DFT results

Compound	Space group	System	Method	Remark	Result
CaPtSi2	P63/mmc	-	SOGGA	-	lowest q = 0 optical phonon frequency ν_opt (minus sign if imaginary) 66.35 cm^-1
Mg3ZnCd intermetallic	Imm2, No. 44	under 1 GPa	PET-OMat-S (machine-learned potential)	-	lowest q = 0 optical phonon frequency ν_opt (minus sign if imaginary) 24.33 cm^-1
Sc2Si (scandium silicide)	P63/mmc, No. 194	-	HSE	-	lowest q = 0 optical phonon frequency ν_opt (minus sign if imaginary) 151.9 cm^-1
IrPt4 intermetallic	I4/m, No. 87	-	r²SCAN	-	lowest q = 0 optical phonon frequency ν_opt (minus sign if imaginary) 98.03 cm^-1
MgCd2Hg2Se5 (magnesium cadmium mercury selenide)	I-4m2, No. 119	-3.6% [110] uniaxial strain, lateral dimensions fixed	GGA-PBEsol	-	lowest q = 0 optical phonon frequency ν_opt (minus sign if imaginary) 12.52 cm^-1
TiCoPdGa	I-4m2	at 4 GPa	GGA-PBEsol	-	lowest q = 0 optical phonon frequency ν_opt (minus sign if imaginary) 140.3 cm^-1
CaSc2Ir3 intermetallic	P4/mmm, No. 123	-	PET-OMat-S (machine-learned potential)	-	lowest q = 0 optical phonon frequency ν_opt (minus sign if imaginary) 73.02 cm^-1
chromium(II) oxide	P42/mmc, No. 131	-	r²SCAN	not the ground state	lowest q = 0 optical phonon frequency ν_opt (minus sign if imaginary) 210.2 cm^-1
Ba3Lu2O7 (barium lutetium oxide)	I4/mmm, No. 139	under 3 GPa	PET-MAD-S 1.6 (machine-learned potential)	-	lowest q = 0 optical phonon frequency ν_opt (minus sign if imaginary) 58.96 cm^-1
Pt2CoIn intermetallic	P4/mmm, No. 123	keeping the Pt2AuIn lattice	GGA-PBEsol	-	lowest q = 0 optical phonon frequency ν_opt (minus sign if imaginary) 66.59 cm^-1
Sc2PBi	P63/mmc, No. 194	under 0.5 GPa	r²SCAN	-	lowest q = 0 optical phonon frequency ν_opt (minus sign if imaginary) 59.11 cm^-1
Bi2ScAlO6 (bismuth scandium aluminum oxide)	R3, No. 146	under biaxial strain of +0.75% in the (0001) plane	r²SCAN+D3(BJ)	-	lowest q = 0 optical phonon frequency ν_opt (minus sign if imaginary) 74.72 cm^-1; mean electronic dielectric constant ε_∞ 5.547; directionally averaged long-wavelength refractive index 2.355; extraordinary minus ordinary refractive index -0.064
V4GaSn intermetallic	P4/mmm, No. 123	keeping the V4GaGe lattice	GGA-PBEsol	-	lowest q = 0 optical phonon frequency ν_opt (minus sign if imaginary) 129.5 cm^-1
cinnabar-type mercury selenide	-	-	GGA-PBEsol	-	lowest q = 0 optical phonon frequency ν_opt (minus sign if imaginary) 26.40 cm^-1
Cd6S5Te	Cm, No. 8	-	PET-OMat-S (machine-learned potential)	-	lowest q = 0 optical phonon frequency ν_opt (minus sign if imaginary) 25.69 cm^-1
MgZrZn intermetallic	P4/nmm, No. 129	under biaxial strain of +1.2% in the (001) plane	r²SCAN	-	lowest q = 0 optical phonon frequency ν_opt (minus sign if imaginary) 78.11 cm^-1
TiZrPtS6 (titanium zirconium platinum sulfide)	P3m1, No. 156	-	HSE06+D3(BJ)	-	lowest q = 0 optical phonon frequency ν_opt (minus sign if imaginary) 35.49 cm^-1
Cd2C3 (cadmium carbide)	C2/m, No. 12	keeping the Mg2C3 lattice	GGA-PBEsol	-	lowest q = 0 optical phonon frequency ν_opt (minus sign if imaginary) 96.09 cm^-1
orthorhombic germanium monosulfide	Pnma, No. 62	under +4.5% shear between [010] and [100]	BEEF-vdW	-	lowest q = 0 optical phonon frequency ν_opt (minus sign if imaginary) 26.56 cm^-1
MgCd3Te4 (magnesium cadmium telluride)	P-4m2, No. 115	keeping the MgZn3Te4 lattice	PET-OMAD-S+D3(BJ) (machine-learned potential)	-	lowest q = 0 optical phonon frequency ν_opt (minus sign if imaginary) -42.85 cm^-1
YZn2Ge (yttrium zinc germanide)	P4/mmm, No. 123	biaxially strained by +2.4% in the (001) plane, cell otherwise fixed	HSE	-	lowest q = 0 optical phonon frequency ν_opt (minus sign if imaginary) 48.20 cm^-1
Sc5Ni3 intermetallic	P4/mmm, No. 123	-	HSE	-	lowest q = 0 optical phonon frequency ν_opt (minus sign if imaginary) 58.13 cm^-1
Mg4Pt3AuGa2	C2	+1% biaxial strain in the (001) plane	r²SCAN	-	lowest q = 0 optical phonon frequency ν_opt (minus sign if imaginary) 48.99 cm^-1
TaMoW2 intermetallic	Fm-3m, No. 225	-	SevenNet-0 (machine-learned potential)	-	lowest q = 0 optical phonon frequency ν_opt (minus sign if imaginary) 67.22 cm^-1
Sc2CdSi2 (scandium cadmium silicide)	P4/mbm, No. 127	-	GGA-PBEsol	-	lowest q = 0 optical phonon frequency ν_opt (minus sign if imaginary) 69.81 cm^-1; ρ_ab (phonon-limited, 300 K) 25.27 micro-ohm cm; c-axis electron-phonon resistivity at room temperature 27.21 micro-ohm cm; electron-phonon coupling constant λ 0.208; electron mean free path (EMFP) at room temperature 10.37 nm
BaTaBiO6 (barium tantalum bismuth oxide)	P312, No. 149	-	PET-MAD-S 1.6+D3(BJ) (machine-learned potential)	-	lowest q = 0 optical phonon frequency ν_opt (minus sign if imaginary) 77.16 cm^-1
SrRh2As2 (strontium rhodium arsenide)	P3221, No. 154	keeping the SrRh2P2 lattice	PET-MAD-S 1.6 (machine-learned potential)	-	lowest q = 0 optical phonon frequency ν_opt (minus sign if imaginary) 77.21 cm^-1
lead metaniobate	C2/m, No. 12	biaxially strained by +3% in the (001) plane, cell otherwise fixed	r²SCAN	-	lowest q = 0 optical phonon frequency ν_opt (minus sign if imaginary) 22.15 cm^-1
PdPt2Bi2 intermetallic	R-3m, No. 166	under biaxial strain of -2% in the (0001) plane	SevenNet-0 (machine-learned potential)	-	lowest q = 0 optical phonon frequency ν_opt (minus sign if imaginary) 71.17 cm^-1
TiFe2Pb intermetallic	Fm-3m, No. 225	-	DFT-LDA	-	lowest q = 0 optical phonon frequency ν_opt (minus sign if imaginary) 205.6 cm^-1
Be2Si2Bi3Sb	C2, No. 5	-	PET-OMAD-S (machine-learned potential)	-	lowest q = 0 optical phonon frequency ν_opt (minus sign if imaginary) 57.46 cm^-1
Sr2BeN2 (strontium beryllium nitride)	I4/mmm, No. 139	-	DFT-LDA	-	lowest q = 0 optical phonon frequency ν_opt (minus sign if imaginary) 109.0 cm^-1